crystal  space group  case  theory  remark  surface formation energy with respect to the bulk and H$_{2}$ molecules [J m-2]
Ge(110)  Ia$\bar{3}$, cubic  4.9 Å film, hydrogen-capped  DFT (r2SCAN)  -  0.288
zinc blende Si$_{0.5}$Ge$_{0.5}$(110)  F$\bar{4}$3m, cubic  6.0 Å film, hydrogen-capped  WC  doubtful: it includes the strain energy of another functional's geometry  0.246
3C-SiC(110)  -  15.5 Å film, hydrogen-capped  DFT (LDA)  doubtful: it includes the strain energy of another functional's geometry  -0.226
diamond cubic Si(111)  -  12.6 Å film, hydrogen-capped  PET-OMAD-S (machine-learned potential)  -  0.117